When Y2Sc2CAs2 [I4/mmm] (on the lattice of Y2Sc2CSb2) is calculated with SCAN, the D(E) averaged from about 0.2 eV below to about 0.2 eV above E_F is 0.960 states/eV per atom.